Q: What does r2SCAN give for N occupying the oxygen site in a-InGaZnO4 cooled from the melt at 3 K/ps (at an O site originally bonded to Ga at 1.82 Å, Zn at 1.91 Å, In at 2.07 Å) (remark: a learned potential made the glass; not checked against measurements, and a related check on crystals missed; the RPA puts such levels lower in energy; one site in one model; in a larger cell the conduction band may take its electrons)?
A: The transition level ε(+/−) measured down from the CBM is 0.43 eV.

Task: estimate the HSE06 result for oxygen vacancy in amorphous Ga–Zn–O (Ga:Zn = 2:1) (168-atom sample no. 7) (remark: a learned potential made the glass; not checked against measurements; the RPA puts such levels lower in energy; corrected for the glass's own relaxation).
Answer: EC − ε(+2/0) with each charge state at its lowest-energy site 0.01 eV

Task: estimate the r2SCAN result for N on O's site in amorphous In-Zn oxide (In:Zn = 1:1) (at an O site originally bonded to In at 2.08 Å, In at 2.12 Å, In at 2.15 Å) (remark: a learned potential made the glass; not checked against measurements, and a related check on crystals missed; a single hole may be bound too weakly; one site in one model; may include the glass's own relaxation).
Answer: transition level ε(0/−) measured down from the CBM 0.14 eV and acceptor ionization energy (0/−) 0.73 eV

Q: What does HISS give for interstitial O in amorphous In-Ga-Zn oxide (In:Ga:Zn = 1:3:6) (at a site where it rests at charge 0 as a peroxide ion, with O bonded to Ga at 1.93 Å, Ga at 1.95 Å, and O bonded to Zn at 1.97 Å, Zn at 2.05 Å) (remark: a learned potential made the glass; not checked against measurements, and a related check on crystals missed; a single hole may be bound too weakly; one site in one model; includes a lasting rearrangement of the glass)?
A: The transition level ε(0/−) measured down from the CBM is 1.64 eV, the transition level ε(−/2−) measured down from the CBM is 1.67 eV, the acceptor ionization energy (0/−) is 2.13 eV and the transition level ε(−/2−) measured from the VBM is 2.10 eV.

Q: What does HSE06 give for a hole-induced peroxide defect (self-trapped holes, net charge +2) in amorphous In-Ga-Zn oxide of atomic ratio In:Ga:Zn = 3:1:2 (on atoms within a few Å of an O site at the top of the valence band, originally bonded to Zn at 1.86 Å, Zn at 1.92 Å, Zn at 1.96 Å) (remark: a learned potential made the glass; not checked against measurements, and a related check on crystals missed; one site in one model)?
A: The transition level ε(2+/0) measured down from the CBM is 1.26 eV and the transition level ε(2+/0) measured from the VBM is 0.97 eV.

Task: estimate the r2SCAN result for substitutional N at the O site in a-InGaZnO with In:Ga:Zn = 2:3:1 (at an O site originally bonded to Ga at 1.83 Å, Ga at 1.87 Å, In at 2.16 Å) (remark: a learned potential made the glass; not checked against measurements, and a related check on crystals missed; the RPA puts such levels lower in energy; one site in one model).
Answer: transition level ε(+/−) measured down from the CBM 0.94 eV

Q: What does HSE06 (relaxed in HSE06) give for an interstitially incorporated O2 molecule in amorphous indium-gallium oxide (In:Ga molar ratio of 1:2) (at a site beside a void where it rests at charge 0 as a triplet O2 molecule, with O bonded to no metal, and O bonded to no metal) (remark: a learned potential made the glass; not checked against measurements, and a related check on crystals missed; one site in one model)?
A: The transition level ε(0/2−) measured down from the CBM is 0.98 eV, the transition level ε(0/−) measured down from the CBM is 1.16 eV and the transition level ε(−/2−) measured down from the CBM is 0.81 eV.

Q: What does HISS give for N on O's site in amorphous In-Ga-Zn oxide (In:Ga:Zn = 2:1:1) (at an O site originally bonded to Zn at 1.91 Å, Zn at 1.95 Å, In at 2.18 Å, In at 2.28 Å) (remark: a learned potential made the glass; not checked against measurements, and a related check on crystals missed; a single hole may be bound too weakly; one site in one model)?
A: The donor ionization energy (+/0) is 1.43 eV, the transition level ε(0/−) measured down from the CBM is 0.94 eV, the transition level ε(+/0) measured from the VBM is 1.95 eV and the acceptor ionization energy (0/−) is 2.44 eV.

Task: estimate the r2SCAN result for an interstitially incorporated O2 molecule in amorphous indium-gallium oxide (In:Ga molar ratio of 1:1) (at a site beside a void where it rests at charge 0 as a triplet O2 molecule, with O bonded to no metal, and O bonded to no metal) (remark: a learned potential made the glass; not checked against measurements, and a related check on crystals missed; one site in one model).
Answer: transition level ε(0/2−) measured down from the CBM 0.30 eV, transition level ε(0/−) measured down from the CBM 0.31 eV and transition level ε(−/2−) measured down from the CBM 0.28 eV

Q: What does DD-PBE0 give for one N atom replacing one O atom in amorphous Ga-Zn oxide (Ga:Zn atomic ratio 1:2) (at an O site originally bonded to Zn at 1.95 Å, Zn at 1.97 Å, Zn at 2.00 Å, Zn at 2.02 Å) (remark: a learned potential made the glass; not checked against measurements, and a related check on crystals missed; a single hole may be bound too weakly; one site in one model)?
A: The donor ionization energy (+/0) is 1.86 eV, the transition level ε(0/−) measured down from the CBM is 1.15 eV, the transition level ε(+/0) measured from the VBM is 2.12 eV and the acceptor ionization energy (0/−) is 2.83 eV.

Task: estimate the HISS result for oxygen vacancy in amorphous In–Ga–O (In:Ga = 3:1) (180-atom sample no. 8) (remark: a learned potential made the glass; not checked against measurements; corrected for the glass's own relaxation).
Answer: EC − ε(+2/0) with each charge state at its lowest-energy site -0.36 eV

Q: What does r2SCAN give for one N atom replacing one O atom in amorphous In-Zn oxide (In:Zn atomic ratio 1:5) (at an O site originally bonded to Zn at 1.94 Å, Zn at 1.94 Å, Zn at 2.03 Å, Zn at 2.14 Å) (remark: a learned potential made the glass; not checked against measurements, and a related check on crystals missed; a single hole may be bound too weakly; one site in one model)?
A: The donor ionization energy (+/0) is 0.67 eV and the transition level ε(+/0) measured from the VBM is 0.20 eV.